Simulation summary

| Formula | Space group | Functional | Volume [Å³ per atom] |
|---|---|---|---|
| Cs6MgS4 | P63mc | r2SCAN+rVV10 | 37.0 |
| NiV4S8 | C2/m | DFT-r2SCAN | 16.9 |